Calculated properties

Within r2SCAN, BaSn3 (space group P63/mmc) is found to have a density of 6.34 g/cm³, an energy above competing phases of 27 meV/atom, a cohesive energy of 3.45 eV/atom and a states at Fermi level of 0.40 per eV per atom.